First-principles data

[r2SCAN] Ti7NbN8 in Fm-3m, #225: Ti 3d electron count per atom (filled states) = 2.5, mean energy of the filled titanium 3d states measured from the Fermi level = -4.07 eV, Nb 4d electron count per atom (filled states) = 3.4, mean energy of the filled niobium 4d states measured from the Fermi level = -4.59 eV, N 2p electron count per atom (filled states) = 4.2, mean energy of the filled nitrogen 2p states measured from the Fermi level = -5.67 eV
[r2SCAN] Hf2Cr4Ge5 in Ibam, #72: Hf 5d electron count per atom (filled states) = 3.2, mean energy of the filled hafnium 5d states measured from the Fermi level = -2.84 eV, Cr 3d electron count per atom (filled states) = 5.1, mean energy of the filled chromium 3d states measured from the Fermi level = -2.25 eV, Ge 4s electron count per atom (filled states) = 1.3, mean energy of the filled germanium 4s states measured from the Fermi level = -9.43 eV